DFT results

* Rh7Si in Fm-3m: LDA density of states within about 0.2 eV of the Fermi level 0.940 states/eV per atom
* Ni8Pt2FeMn5 in P-1, -3% (001) biaxial strain, out-of-plane dimension fixed: PBEsol (remark: doubtful) net moment 0.78 μB/atom